{"compound": "BaTeSe₂", "space_group": "C2/c", "method": "PBEsol", "remark": "without LO-TO splitting", "highest-frequency Γ mode without LO–TO splitting [cm-1]": 197}
{"compound": "Fe₇Ni₃", "space_group": "C2/m", "method": "PBEsol", "remark": "without LO-TO splitting", "highest-frequency Γ mode without LO–TO splitting [cm-1]": 327}
{"compound": "TiRh5", "space_group": "Cmmm", "method": "PET-OMAD-S (machine-learned potential)", "remark": "without LO-TO splitting", "highest-frequency Γ mode without LO–TO splitting [cm-1]": 255}
{"compound": "Ir₂O₂F₃", "space_group": "C2/c", "method": "SevenNet-0 (machine-learned potential)", "remark": "without LO-TO splitting", "highest-frequency Γ mode without LO–TO splitting [cm-1]": 678}
{"compound": "Rb₂VCl₄Br₂", "space_group": "I4/mmm", "method": "PBEsol", "remark": "without LO-TO splitting", "highest-frequency Γ mode without LO–TO splitting [cm-1]": 328}
{"compound": "ordered Rb₀.₅K₀.₅AgTe", "space_group": "P-3m1", "method": "MACE-MPA-0 (machine-learned potential)", "remark": "without LO-TO splitting", "highest-frequency Γ mode without LO–TO splitting [cm-1]": 136}
{"compound": "SrPdNiAl₅", "space_group": "Imm2", "method": "PET-OMat-S (machine-learned potential)", "remark": "without LO-TO splitting", "highest-frequency Γ mode without LO–TO splitting [cm-1]": 412}
{"compound": "Mo₃Zn₂N", "space_group": "P4₁32", "method": "PBEsol", "remark": "without LO-TO splitting", "highest-frequency Γ mode without LO–TO splitting [cm-1]": 598}
{"compound": "W₆Ni₇", "space_group": "R-3m", "method": "EAM (force field)", "remark": "without LO-TO splitting", "highest-frequency Γ mode without LO–TO splitting [cm-1]": 382}
{"compound": "Sc₃RuPd₂", "space_group": "P4/mmm", "method": "PBEsol", "remark": "without LO-TO splitting", "highest-frequency Γ mode without LO–TO splitting [cm-1]": 295}
{"compound": "CdHg4SSe4", "space_group": "I-4m2", "method": "Stillinger-Weber (force field)", "remark": "without LO-TO splitting", "highest-frequency Γ mode without LO–TO splitting [cm-1]": 336}
{"compound": "In₂AlNAs₂", "space_group": "I-4m2", "method": "PBEsol", "remark": "without LO-TO splitting", "highest-frequency Γ mode without LO–TO splitting [cm-1]": 419}
{"compound": "SrYCuS₃", "space_group": "P2₁/m", "method": "SevenNet-l3i5 (machine-learned potential)", "remark": "without LO-TO splitting", "highest-frequency Γ mode without LO–TO splitting [cm-1]": 293}
{"compound": "Cd₂HgS₂Se", "space_group": "Imm2", "method": "PBEsol", "remark": "without LO-TO splitting", "highest-frequency Γ mode without LO–TO splitting [cm-1]": 271}
{"compound": "MgScHfFe", "space_group": "P4mm", "method": "PET-OMat-S (machine-learned potential)", "remark": "without LO-TO splitting", "highest-frequency Γ mode without LO–TO splitting [cm-1]": 231}
{"compound": "Pd₅Sn", "space_group": "Cmme", "method": "PET-OMat-S (machine-learned potential)", "remark": "without LO-TO splitting", "highest-frequency Γ mode without LO–TO splitting [cm-1]": 203}
{"compound": "MnNi5", "space_group": "Cmmm", "method": "PBEsol", "remark": "without LO-TO splitting", "highest-frequency Γ mode without LO–TO splitting [cm-1]": 292}
{"compound": "Sr₅N₂Se₂", "space_group": "C2/m", "method": "PBEsol", "remark": "without LO-TO splitting", "highest-frequency Γ mode without LO–TO splitting [cm-1]": 365}
{"compound": "InBi₃Te₄", "space_group": "I4/mmm", "method": "SevenNet-l3i5 (machine-learned potential)", "remark": "without LO-TO splitting", "highest-frequency Γ mode without LO–TO splitting [cm-1]": 90}
{"compound": "WRuGe₂", "space_group": "Fm-3m", "method": "PET-MAD-S 1.6 (machine-learned potential)", "remark": "without LO-TO splitting", "highest-frequency Γ mode without LO–TO splitting [cm-1]": 208}
{"compound": "Y6In2C", "space_group": "Fm-3m", "method": "PBEsol", "remark": "without LO-TO splitting", "highest-frequency Γ mode without LO–TO splitting [cm-1]": 443}
{"compound": "Ir₃Zn₇", "space_group": "C2/m", "method": "PBEsol", "remark": "without LO-TO splitting", "highest-frequency Γ mode without LO–TO splitting [cm-1]": 239}
{"compound": "CaNi4Sb2", "space_group": "I4/mcm", "method": "SevenNet-l3i5 (machine-learned potential)", "remark": "without LO-TO splitting", "highest-frequency Γ mode without LO–TO splitting [cm-1]": 253}
{"compound": "InGaBP₃", "space_group": "Cm", "method": "PBEsol", "remark": "without LO-TO splitting", "highest-frequency Γ mode without LO–TO splitting [cm-1]": 688}